Relaxed structures from a DFT study of these cases:
- tetrakis(dimethylamido)hafnium adsorbed on a full inhibitor layer of (tert-butyl)(dimethylamino)dimethylsilane (bound by SiMe2(tBu)(NMe2) → SiC8H20N* + ½ H2; 2.0 per nm²) on bare W(110)
- the reaction Hf(NMe2)4 → C8H23HfN4* + H* (by C-H scission; Hf(NMe2)4 = tetrakis(dimethylamido)hafnium) at a full inhibitor layer of (tert-butyl)(dimethylamino)dimethylsilane (bound by SiMe2(tBu)(NMe2) → SiC8H20N* + ½ H2; 2.0 per nm²) on bare W(110)
- the reaction Hf(NMe2)4 → Hf(NMe2)3* + NMe2* (Hf(NMe2)4 = tetrakis(dimethylamido)hafnium) at a full inhibitor layer of (tert-butyl)(dimethylamino)dimethylsilane (bound by SiMe2(tBu)(NMe2) → SiC8H20N* + ½ H2; 2.0 per nm²) on bare W(110)
- the reaction [C8H20NSi]* + Hf(NMe2)4 → NMe2* + [C8H20NSi]Hf(NMe2)3* (Hf(NMe2)4 = tetrakis(dimethylamido)hafnium) at a full inhibitor layer of (tert-butyl)(dimethylamino)dimethylsilane (bound by SiMe2(tBu)(NMe2) → SiC8H20N* + ½ H2; 2.0 per nm²) on bare W(110)
- tetrakis(dimethylamido)hafnium adsorbed on a full inhibitor layer of (tert-butyl)(dimethylamino)dimethylsilane (bound by SiMe2(tBu)(NMe2) → SiC8H20N* + ½ H2; 2.0 per nm²), less one molecule per cell, on bare W(110)
- the reaction Hf(NMe2)4 → C8H23HfN4* + H* (by C-H scission; Hf(NMe2)4 = tetrakis(dimethylamido)hafnium) at a full inhibitor layer of (tert-butyl)(dimethylamino)dimethylsilane (bound by SiMe2(tBu)(NMe2) → SiC8H20N* + ½ H2; 2.0 per nm²), less one molecule per cell, on bare W(110)

They can include metastable forms and reference structures, such as a clean host or a free molecule. Learned potentials proposed many of the starting structures, and made any amorphous part.

A slab (C32H84HfN7Si3W84), relaxed in r2SCAN+rVV10 with the first 42 atoms held:
211
Lattice="12.9382 0 0 -5.9863 11.47 0 0 0 32.5" pbc="T T F"
W 3.862 0.273 6
W 11.586 0.819 6
W 6.373 1.365 6
W 1.159 1.912 6
W 8.883 2.458 6
W 3.669 3.004 6
W -1.545 3.55 6
W 6.179 4.096 6
W 0.965 4.643 6
W 8.69 5.189 6
W 3.476 5.735 6
W -1.738 6.281 6
W 5.986 6.827 6
W 0.772 7.374 6
W 8.497 7.92 6
W 3.283 8.466 6
W -1.931 9.012 6
W 5.793 9.558 6
W 0.579 10.104 6
W -4.635 10.651 6
W 3.09 11.197 6
W 0 0 8.235
W 7.724 0.546 8.235
W 2.51 1.092 8.235
W 10.235 1.639 8.235
W 5.021 2.185 8.235
W -0.193 2.731 8.235
W 7.531 3.277 8.235
W 2.317 3.823 8.235
W 10.042 4.37 8.235
W 4.828 4.916 8.235
W -0.386 5.462 8.235
W 7.338 6.008 8.235
W 2.124 6.554 8.235
W -3.09 7.101 8.235
W 4.635 7.647 8.235
W -0.579 8.193 8.235
W 7.145 8.739 8.235
W 1.931 9.285 8.235
W -3.283 9.832 8.235
W 4.441 10.378 8.235
W -0.772 10.924 8.235
W 3.863 0.261 10.481
W 11.598 0.833 10.484
W 6.362 1.349 10.477
W 1.156 1.908 10.465
W 8.89 2.47 10.475
W 3.664 2.998 10.479
W -1.545 3.558 10.485
W 6.183 4.088 10.455
W 0.961 4.64 10.478
W 8.685 5.19 10.467
W 3.479 5.74 10.472
W -1.753 6.273 10.475
W 5.978 6.82 10.475
W 0.758 7.371 10.461
W 8.504 7.926 10.464
W 3.282 8.458 10.482
W -1.914 9.018 10.474
W 5.791 9.552 10.47
W 0.586 10.103 10.475
W -4.631 10.661 10.475
W 3.089 11.197 10.467
W 12.906 0.006 12.624
W 7.747 0.552 12.621
W 10.237 1.657 12.626
W 5.001 2.174 12.623
W 7.498 3.284 12.616
W 2.318 3.759 12.595
W -0.324 5.456 12.647
W 7.309 6.025 12.583
W -3.101 7.124 12.616
W -0.546 8.171 12.616
W 7.121 8.724 12.618
W 1.961 9.278 12.61
W -3.322 9.827 12.638
W 4.441 10.372 12.631
W 2.535 1.06 12.698
W -0.228 2.757 12.723
W 9.998 4.362 12.721
W 4.801 4.922 12.673
W 2.159 6.538 12.667
W 4.63 7.66 12.716
W -0.743 10.922 12.745
C 3.878 6.397 14.426
C -0.11 4.039 14.612
H -0.114 5.191 14.642
H 4.305 5.351 14.644
H 2.753 6.203 14.614
H -3.552 10.119 14.633
C -3.647 11.266 14.571
H 9.154 6.488 14.87
H 0.859 3.867 15.108
N 9.953 4.541 15.106
H 0.006 8.839 15.072
H -4.625 11.383 15.065
H 4.894 2.422 15.195
H 7.844 4.487 15.224
H -2.036 6.438 15.237
N -0.789 10.798 15.154
H 10.381 1.451 15.298
H 7.497 8.483 15.257
H -1.756 8.909 15.306
H 1.315 10.836 15.331
H 6.54 0.955 15.415
H 8.622 2.903 15.371
C -2.997 5.977 15.462
H 6.888 6.854 15.544
H 2.564 9.102 15.638
C -0.811 9.379 15.579
H 6.081 10.351 15.577
Si 3.729 0.238 15.746
C 8.703 3.954 15.651
C 0.452 11.385 15.723
Si -1.516 3.698 15.788
H 3.311 2.648 15.899
C 4.208 2.028 15.956
C 6.9 7.866 15.956
C 10.984 1.91 16.091
Si 4.206 7.329 16.064
N 5.565 8.384 16.085
H 11.902 1.319 16.152
H 5.597 4.588 16.258
H 1.785 7.714 16.394
C 2.68 8.341 16.416
C 5.536 9.8 16.363
H 4.515 10.182 16.367
H 9.691 6.13 16.519
H 2.906 4.694 16.609
H 8.662 4.048 16.744
H 0.286 5.951 16.663
H -0.643 9.286 16.66
H -4.304 9.732 16.803
H 0.457 11.315 16.819
H 4.677 2.191 16.932
H 7.444 7.848 16.916
H 10.438 1.799 17.031
H 1.286 0.789 17.187
C 5.619 5.084 17.233
H 0.916 3.41 17.323
H 6.572 5.606 17.328
H -1.222 6.595 17.319
H -2.806 8.965 17.337
H 6.001 10.037 17.334
H 2.729 8.843 17.384
C -1.032 4.414 17.519
C -0.452 5.835 17.461
C 4.428 6.025 17.452
C -3.497 9.787 17.534
C -2.821 11.16 17.511
H 7.271 1.894 17.563
C 3.151 5.188 17.555
H 2.838 11.39 17.565
H 2.294 5.798 17.846
C 2.099 0.723 17.916
H 2.519 1.723 18.04
C 0.079 3.475 18.022
H 5.604 4.297 17.998
H -0.292 2.464 18.198
H 3.268 4.4 18.312
H 9.956 5.053 18.319
H 0.051 6.06 18.408
H -0.942 10.441 18.384
H -3.942 9.61 18.522
C 8.942 0.082 18.647
H 4.766 0.696 18.627
C 7.442 1.966 18.647
C -2.153 4.386 18.565
C -1.712 11.191 18.565
H 10.381 3.38 18.701
H 5.529 7.406 18.743
H 9.844 0.7 18.792
H 8.252 2.701 18.791
C 4.637 6.773 18.775
H 1.652 0.432 18.875
H 0.842 8.9 18.905
H 0.48 3.851 18.972
H 3.783 7.408 19.022
H 6.538 2.376 19.103
H 3.164 10.575 19.102
N 7.764 0.686 19.233
H -1.757 4.711 19.536
H 4.763 6.057 19.597
H -0.614 8.187 19.617
H -2.139 10.979 19.553
C 0.421 8.497 19.831
H 0.986 7.586 20.086
N 0.477 9.475 20.887
Hf 1.169 11.377 21.007
H 9.493 1.766 21.296
H 3.688 1.598 21.477
H 5.567 3.282 21.513
N 5.746 1.184 21.731
H 7.209 2.696 21.807
H -1.903 11.382 21.845
H 10.797 0.71 21.856
H -1.101 8.658 22.046
C 4.36 0.947 22.06
C 9.779 1.063 22.086
C 6.156 2.532 22.064
C -0.049 8.968 22.138
N 2.855 11.434 22.167
H 0.52 8.101 22.508
H -0.01 9.74 22.92
H 4.259 10.043 22.927
H 9.839 1.628 23.03
H 4.154 1.138 23.124
H 6.044 2.748 23.137
H 2.562 9.628 23.198
C 3.267 10.462 23.155
H 3.327 10.902 24.162

A slab (C32H84HfN7Si3W84), relaxed in r2SCAN+rVV10 with the first 42 atoms held:
211
Lattice="12.9382 0 0 -5.9863 11.47 0 0 0 32.5" pbc="T T F"
W 3.862 0.273 6
W 11.586 0.819 6
W 6.373 1.365 6
W 1.159 1.912 6
W 8.883 2.458 6
W 3.669 3.004 6
W -1.545 3.55 6
W 6.179 4.096 6
W 0.965 4.643 6
W 8.69 5.189 6
W 3.476 5.735 6
W -1.738 6.281 6
W 5.986 6.827 6
W 0.772 7.374 6
W 8.497 7.92 6
W 3.283 8.466 6
W -1.931 9.012 6
W 5.793 9.558 6
W 0.579 10.104 6
W -4.635 10.651 6
W 3.09 11.197 6
W 0 0 8.235
W 7.724 0.546 8.235
W 2.51 1.092 8.235
W 10.235 1.639 8.235
W 5.021 2.185 8.235
W -0.193 2.731 8.235
W 7.531 3.277 8.235
W 2.317 3.823 8.235
W 10.042 4.37 8.235
W 4.828 4.916 8.235
W -0.386 5.462 8.235
W 7.338 6.008 8.235
W 2.124 6.554 8.235
W -3.09 7.101 8.235
W 4.635 7.647 8.235
W -0.579 8.193 8.235
W 7.145 8.739 8.235
W 1.931 9.285 8.235
W -3.283 9.832 8.235
W 4.441 10.378 8.235
W -0.772 10.924 8.235
W 3.862 0.261 10.483
W 11.598 0.833 10.483
W 6.362 1.349 10.477
W 1.157 1.909 10.466
W 8.89 2.47 10.475
W 3.664 2.997 10.479
W -1.544 3.558 10.485
W 6.183 4.087 10.456
W 0.962 4.64 10.478
W 8.685 5.19 10.466
W 3.479 5.739 10.471
W -1.753 6.273 10.475
W 5.978 6.82 10.475
W 0.758 7.371 10.461
W 8.505 7.926 10.463
W 3.282 8.458 10.482
W -1.915 9.018 10.474
W 5.791 9.552 10.47
W 0.586 10.103 10.474
W -4.631 10.661 10.475
W 3.089 11.197 10.467
W 12.906 0.006 12.622
W 7.746 0.552 12.62
W 10.238 1.657 12.625
W 4.999 2.175 12.623
W 7.497 3.285 12.615
W 2.318 3.759 12.596
W -0.325 5.458 12.647
W 7.311 6.026 12.584
W -3.1 7.123 12.615
W -0.547 8.173 12.617
W 7.122 8.723 12.617
W 1.961 9.278 12.61
W -3.323 9.826 12.64
W 4.441 10.371 12.629
W 2.534 1.057 12.703
W -0.228 2.758 12.722
W 9.996 4.362 12.722
W 4.801 4.922 12.673
W 2.161 6.539 12.665
W 4.631 7.659 12.714
W -0.744 10.926 12.745
C 3.877 6.397 14.427
C -0.109 4.048 14.609
H -0.123 5.199 14.644
H 4.306 5.353 14.648
H 2.752 6.202 14.614
H -3.542 10.11 14.639
C -3.642 11.255 14.581
H 9.125 6.459 14.899
H 0.859 3.879 15.107
N 9.944 4.518 15.108
H 0.029 8.861 15.054
H -4.623 11.369 15.07
H 4.864 2.432 15.206
H 7.837 4.448 15.236
N -0.781 10.813 15.155
H 10.398 1.427 15.254
H -2.064 6.425 15.253
H 7.501 8.49 15.296
H -1.73 8.915 15.315
H 1.324 10.884 15.308
H 6.524 0.99 15.435
H 8.626 2.867 15.357
C -3.019 5.95 15.48
H 6.878 6.864 15.571
H 2.548 9.092 15.575
C -0.785 9.392 15.576
H 6.081 10.361 15.575
C 8.7 3.914 15.652
C 0.457 11.411 15.72
Si 3.729 0.234 15.757
Si -1.516 3.679 15.775
H 3.27 2.638 15.891
C 11.007 1.883 16.045
C 4.177 2.034 15.964
C 6.888 7.876 15.983
H 11.932 1.301 16.086
Si 4.194 7.343 16.059
N 5.552 8.4 16.083
H 5.583 4.607 16.285
H 4.503 10.202 16.339
H 1.771 7.729 16.377
C 2.663 8.358 16.379
C 5.522 9.817 16.355
H 9.677 6.087 16.541
H 2.886 4.721 16.614
H 8.663 3.992 16.746
H 0.254 5.935 16.692
H -0.599 9.297 16.654
H 0.475 11.316 16.814
H 4.634 2.214 16.943
H -4.224 9.648 16.855
H 10.473 1.749 16.987
H 7.412 7.854 16.954
H 1.265 0.692 17.221
H 0.908 3.372 17.307
C 5.593 5.103 17.261
H 2.707 8.898 17.326
H 5.973 10.059 17.333
H 6.549 5.619 17.368
H -1.259 6.549 17.367
H -2.694 8.951 17.395
H 8.718 0.061 17.465
C -1.045 4.367 17.52
C -0.481 5.794 17.49
C 4.404 6.051 17.461
C -2.794 11.146 17.53
C 3.122 5.222 17.558
C -3.416 9.748 17.58
H 2.265 5.84 17.831
C 2.093 0.675 17.937
H 7.074 1.886 17.857
H 2.475 1.693 18.034
C 0.072 3.427 18.009
H 5.565 4.314 18.025
H -0.295 2.412 18.175
H 3.224 4.442 18.324
H 9.95 4.997 18.342
H 0.024 6.004 18.44
H -0.888 10.497 18.413
C 8.966 0.101 18.538
H 4.781 0.749 18.597
H 9.861 0.738 18.638
C -2.169 4.308 18.561
H -3.847 9.571 18.575
C -1.677 11.233 18.573
H 10.349 3.303 18.654
C 4.606 6.813 18.778
H 5.512 7.424 18.752
H 3.278 10.563 18.847
H 1.675 0.386 18.911
C 7.423 1.893 18.903
H 8.228 2.644 18.963
H 0.473 3.794 18.962
H 3.762 7.472 19.004
H -0.196 8.435 19.065
N 7.863 0.587 19.338
H 1.512 8.855 19.254
H 6.599 2.253 19.524
H -1.773 4.584 19.547
H 4.7 6.107 19.614
H -2.093 11.04 19.571
C 0.62 8.528 19.801
H 0.825 7.515 20.184
H -1.769 8.989 20.886
N 0.296 9.449 20.866
H 4.975 1 21.074
Hf 1.447 11.113 21.11
H 5.111 11.211 21.1
H 4.51 8.814 21.399
H 9.9 0.973 21.524
C -0.904 9.053 21.566
N 3.243 10.463 21.783
C 4.301 11.455 21.805
H 5.306 2.54 21.879
C 5.297 1.448 22.023
H -0.79 8.064 22.036
H 2.907 8.417 22.049
C 3.724 9.138 22.099
N 6.594 0.939 22.42
H -1.146 9.77 22.354
H 10.737 0.082 22.804
H 4.517 1.218 22.765
H 4.155 9.093 23.111
H 7.139 2.589 23.625
C 7.05 1.494 23.673
H 8.028 1.085 23.934
H 6.357 1.261 24.495

A slab (C32H84HfN7Si3W84), relaxed in r2SCAN+rVV10 with the first 42 atoms held:
211
Lattice="12.9382 0 0 -5.9863 11.47 0 0 0 32.5" pbc="T T F"
W 3.862 0.273 6
W 11.586 0.819 6
W 6.373 1.365 6
W 1.159 1.912 6
W 8.883 2.458 6
W 3.669 3.004 6
W -1.545 3.55 6
W 6.179 4.096 6
W 0.965 4.643 6
W 8.69 5.189 6
W 3.476 5.735 6
W -1.738 6.281 6
W 5.986 6.827 6
W 0.772 7.374 6
W 8.497 7.92 6
W 3.283 8.466 6
W -1.931 9.012 6
W 5.793 9.558 6
W 0.579 10.104 6
W -4.635 10.651 6
W 3.09 11.197 6
W 0 0 8.235
W 7.724 0.546 8.235
W 2.51 1.092 8.235
W 10.235 1.639 8.235
W 5.021 2.185 8.235
W -0.193 2.731 8.235
W 7.531 3.277 8.235
W 2.317 3.823 8.235
W 10.042 4.37 8.235
W 4.828 4.916 8.235
W -0.386 5.462 8.235
W 7.338 6.008 8.235
W 2.124 6.554 8.235
W -3.09 7.101 8.235
W 4.635 7.647 8.235
W -0.579 8.193 8.235
W 7.145 8.739 8.235
W 1.931 9.285 8.235
W -3.283 9.832 8.235
W 4.441 10.378 8.235
W -0.772 10.924 8.235
W 6.19 4.09 10.442
W 3.86 0.267 10.477
W 11.608 0.837 10.493
W 6.363 1.346 10.483
W 1.16 1.918 10.478
W 8.899 2.469 10.469
W 3.669 3.006 10.488
W -1.536 3.553 10.49
W 0.958 4.624 10.483
W 8.691 5.191 10.459
W 3.477 5.744 10.478
W -1.749 6.281 10.48
W 5.975 6.821 10.471
W 0.758 7.359 10.463
W 8.5 7.933 10.461
W 3.287 8.467 10.458
W -1.923 9.026 10.496
W 5.788 9.551 10.484
W 0.574 10.104 10.468
W -4.631 10.66 10.485
W 3.095 11.204 10.452
W 1.957 9.296 12.543
W 7.76 0.561 12.595
W 5.07 2.171 12.614
W 7.511 3.27 12.607
W 7.288 6.012 12.553
W 2.112 6.576 12.582
W -3.102 7.122 12.634
W -0.58 8.135 12.65
W 7.146 8.756 12.613
W 4.438 10.367 12.622
W -0.003 0.035 12.681
W 2.544 1.101 12.66
W 10.247 1.663 12.652
W 2.399 3.797 12.672
W 9.989 4.369 12.688
W 4.826 4.921 12.691
W -0.355 5.443 12.673
W -3.308 9.806 12.666
W -0.2 2.792 12.771
W 4.619 7.633 12.757
W -0.758 10.919 12.817
H 11.203 0.233 13.725
H 0.442 8.441 14.453
C -2.604 11.135 14.455
H 2.703 0.565 14.638
C -0.342 4.087 14.728
C 3.883 4.477 14.663
H -0.276 5.233 14.714
H 8.962 6.563 14.653
H -3.284 10.24 14.708
H 2.798 4.142 14.756
H 2.046 10.322 14.872
N 9.716 4.617 15.047
H 1.608 6.899 15.048
H -1.301 8.675 15.006
H 4.433 3.668 15.145
H 7.603 4.587 15.051
H 6.733 8.244 15.098
H 8.355 2.991 15.171
H -2.269 6.503 15.234
N 4.76 7.461 15.154
C -0.255 8.927 15.21
N -0.045 10.37 15.169
H 10.003 1.644 15.286
H 0.595 3.865 15.255
C 9.681 6.056 15.348
H 6.63 6.48 15.254
H 4.678 9.564 15.32
H 5.731 1.966 15.397
H 7.422 0.347 15.547
C 8.436 4.031 15.501
H 3.128 8.745 15.509
H -5.187 10.467 15.545
C 6.176 7.42 15.568
C 1.309 10.732 15.58
C 4.182 8.686 15.749
H 0.7 1.737 15.824
Si -1.813 3.803 15.839
Si 3.844 5.992 15.753
Si -1.381 11.274 15.885
C 2.075 6.523 15.969
C 10.6 2.037 16.121
H 11.455 1.37 16.227
C 5.2 1.525 16.247
H 0.048 8.461 16.152
H 1.503 5.642 16.262
H 2.114 0.874 16.397
H 9.297 6.26 16.357
C 7.082 10.658 16.378
H 4.354 2.164 16.502
H 8.333 4.072 16.591
H 6.301 9.941 16.601
H 1.545 10.366 16.585
C 1.151 1.28 16.719
H 1.949 7.284 16.744
H 6.268 7.529 16.657
H -0.399 6.273 16.839
H -2.377 8.563 16.816
H 4.318 8.695 16.838
H 5.905 4.065 16.852
H 9.984 1.958 17.021
H 5.873 1.518 17.111
N 0.296 0.229 17.222
H 3.178 3.661 17.249
H -3.736 9.612 17.204
H 3.991 11.166 17.38
H 1.338 2.031 17.482
C 4.39 5.487 17.546
H 6.579 5.571 17.47
H -1.949 6.721 17.546
C -2.734 9.312 17.522
C -1.559 4.571 17.613
C 5.779 4.842 17.608
C -1.109 6.038 17.633
C -1.791 10.51 17.624
H 0.5 3.873 17.675
H 0.025 9.25 17.816
C 3.352 4.44 17.996
C -0.426 3.757 18.239
H 2.391 4.908 18.218
H 9.319 5.058 18.212
H 3.044 9.913 18.202
H 2.575 0.353 18.285
H -0.662 2.692 18.306
C -0.482 10.075 18.313
H 5.068 7.403 18.397
C 3.636 10.829 18.356
H 0.228 10.902 18.41
C 10.16 4.441 18.537
H 7.095 8.289 18.505
H -2.826 8.83 18.502
C 3.573 0.055 18.591
H 9.809 3.41 18.628
H 5.931 4.374 18.59
H -0.616 6.261 18.589
C 4.321 6.627 18.57
H 3.338 7.105 18.579
H 8.93 0.122 18.748
H 4.18 0.958 18.704
H 3.697 3.948 18.915
Hf 6.684 11.143 19.193
H -0.236 4.119 19.257
H -0.721 9.734 19.328
N 4.737 10.585 19.259
H 8.524 7.743 19.377
H 10.434 4.78 19.545
C 7.56 8.259 19.496
H 4.499 6.229 19.578
H -2.503 11.058 19.58
N 7.723 9.596 20.027
H 6.93 7.63 20.144
H 1.96 1.291 20.208
H 3.81 8.966 20.265
N -0.125 1.192 20.509
H 1.193 2.851 20.522
C 4.282 9.935 20.479
C 1.17 1.784 20.783
H 3.543 10.553 21.011
H 10.797 1.361 21.055
H -1.25 2.892 21.058
H -3.444 9.177 21.102
H 5.12 9.756 21.16
C 11.762 1.818 21.282
C -4.457 9.584 21.256
H -4.356 10.592 21.662
H 1.436 1.696 21.847
H 8.001 8.96 22.026
H 11.946 1.72 22.362

A slab (C32H84HfN7Si3W84), relaxed in r2SCAN+rVV10 with the first 42 atoms held:
211
Lattice="12.9382 0 0 -5.9863 11.47 0 0 0 32.5" pbc="T T F"
W 3.862 0.273 6
W 11.586 0.819 6
W 6.373 1.365 6
W 1.159 1.912 6
W 8.883 2.458 6
W 3.669 3.004 6
W -1.545 3.55 6
W 6.179 4.096 6
W 0.965 4.643 6
W 8.69 5.189 6
W 3.476 5.735 6
W -1.738 6.281 6
W 5.986 6.827 6
W 0.772 7.374 6
W 8.497 7.92 6
W 3.283 8.466 6
W -1.931 9.012 6
W 5.793 9.558 6
W 0.579 10.104 6
W -4.635 10.651 6
W 3.09 11.197 6
W 0 0 8.235
W 7.724 0.546 8.235
W 2.51 1.092 8.235
W 10.235 1.639 8.235
W 5.021 2.185 8.235
W -0.193 2.731 8.235
W 7.531 3.277 8.235
W 2.317 3.823 8.235
W 10.042 4.37 8.235
W 4.828 4.916 8.235
W -0.386 5.462 8.235
W 7.338 6.008 8.235
W 2.124 6.554 8.235
W -3.09 7.101 8.235
W 4.635 7.647 8.235
W -0.579 8.193 8.235
W 7.145 8.739 8.235
W 1.931 9.285 8.235
W -3.283 9.832 8.235
W 4.441 10.378 8.235
W -0.772 10.924 8.235
W 6.191 4.091 10.443
W 3.862 0.266 10.477
W 11.607 0.837 10.49
W 6.364 1.347 10.483
W 1.162 1.92 10.474
W 8.899 2.47 10.469
W 3.67 3.007 10.487
W -1.536 3.554 10.489
W 0.958 4.625 10.483
W 8.691 5.192 10.461
W 3.477 5.744 10.478
W -1.749 6.281 10.482
W 5.976 6.821 10.472
W 0.757 7.359 10.463
W 8.5 7.933 10.463
W 3.286 8.467 10.458
W -1.924 9.027 10.498
W 5.787 9.55 10.483
W 0.574 10.104 10.469
W -4.631 10.659 10.484
W 3.094 11.204 10.452
W 1.954 9.298 12.543
W 7.758 0.56 12.597
W 5.07 2.173 12.613
W 7.512 3.271 12.607
W 7.29 6.014 12.557
W 2.109 6.576 12.582
W -3.101 7.123 12.637
W 7.145 8.757 12.617
W 4.438 10.367 12.622
W -0.004 0.034 12.664
W 2.544 1.104 12.655
W 10.245 1.664 12.651
W 2.399 3.798 12.672
W 9.99 4.372 12.691
W 4.826 4.921 12.691
W -0.355 5.441 12.676
W -0.58 8.136 12.652
W -3.311 9.81 12.671
W -0.2 2.789 12.764
W 4.617 7.632 12.757
W -0.763 10.921 12.816
H 11.209 0.231 13.721
H 0.447 8.453 14.459
C -2.609 11.143 14.455
H 2.731 0.601 14.63
C -0.345 4.055 14.728
C 3.884 4.477 14.663
H -0.266 5.199 14.724
H 8.995 6.578 14.678
H -3.324 10.279 14.713
H 2.804 4.13 14.757
H 2.046 10.393 14.876
H -1.291 8.676 15.029
H 4.442 3.672 15.142
H 7.61 4.631 15.071
N 9.723 4.615 15.051
H 1.573 6.853 15.05
H 6.679 8.291 15.108
H 9.983 1.631 15.247
H 8.328 3.016 15.155
H 0.591 3.814 15.25
N 4.726 7.47 15.151
C -0.244 8.932 15.225
N -0.043 10.376 15.194
H -2.236 6.487 15.256
H 6.612 6.529 15.288
H 4.616 9.573 15.334
H 5.714 1.971 15.41
C 9.709 6.053 15.367
H 3.066 8.731 15.424
C 8.433 4.049 15.503
H 7.394 0.365 15.638
C 6.136 7.463 15.586
C 1.307 10.748 15.613
H 0.593 1.501 15.749
C 4.105 8.685 15.725
Si -1.817 3.775 15.838
Si 3.83 5.99 15.755
H 7.474 10.249 15.784
Si -1.391 11.274 15.893
C 2.054 6.495 15.971
C 10.557 2.016 16.101
H 11.392 1.331 16.249
H 0.069 8.462 16.161
C 5.17 1.53 16.254
H 1.501 5.605 16.273
H 1.978 0.622 16.364
H 9.329 6.249 16.378
H 4.312 2.161 16.485
H 8.339 4.07 16.594
H 1.563 10.334 16.595
C 6.878 10.543 16.645
C 1.061 1.129 16.678
H 1.918 7.258 16.741
H 6.216 7.589 16.673
H -2.426 8.569 16.827
H 4.174 8.687 16.82
H 5.901 4.079 16.866
H -0.394 6.233 16.853
H 6.04 9.924 16.946
H 9.903 1.952 16.976
H 5.824 1.538 17.131
H -3.776 9.635 17.206
N 0.183 0.199 17.346
H 1.327 1.958 17.328
H 3.182 3.662 17.268
C 4.382 5.501 17.55
H 6.571 5.599 17.459
C -2.777 9.328 17.528
C -1.543 4.517 17.619
C 5.777 4.867 17.612
H -1.924 6.674 17.607
C -1.82 10.516 17.628
H 3.999 11.207 17.592
H 0.517 3.81 17.661
C -1.086 5.983 17.659
H -0.036 9.214 17.837
C 3.353 4.447 18.01
C -0.411 3.681 18.221
H 2.39 4.908 18.234
H 9.339 5 18.24
H 2.606 0.461 18.261
H -0.651 2.616 18.258
C -0.519 10.061 18.322
H 5.038 7.432 18.393
H 3.058 9.914 18.358
H 0.211 10.871 18.402
H -2.882 8.854 18.51
C 3.565 0.076 18.595
H 9.832 3.347 18.636
H 5.938 4.413 18.599
C 10.183 4.379 18.551
H -0.566 6.183 18.606
C 4.305 6.644 18.571
H 3.313 7.104 18.589
C 3.642 10.827 18.552
H 7.106 8.243 18.658
H 4.23 0.928 18.759
H 3.707 3.963 18.929
H 8.927 0.099 18.97
H -0.22 4.013 19.25
H -0.764 9.744 19.344
Hf 6.689 11.109 19.342
H 8.561 7.714 19.501
N 4.742 10.557 19.45
H 10.464 4.708 19.561
H 4.498 6.251 19.578
C 7.596 8.226 19.637
H -2.583 11.06 19.564
N 7.765 9.57 20.151
H 1.992 1.295 20.274
H 6.987 7.599 20.308
H 3.814 8.913 20.412
N -0.082 1.175 20.637
H 1.218 2.849 20.602
C 4.295 9.872 20.651
C 1.215 1.783 20.869
H 10.854 1.342 21.235
H -1.208 2.881 21.171
H -3.36 9.172 21.164
H 3.564 10.476 21.211
H 5.139 9.667 21.317
C 11.821 1.814 21.421
C -4.369 9.575 21.352
H -4.259 10.588 21.743
H 1.513 1.704 21.925
H 8.123 8.956 22.146
H -0.902 1.748 22.498
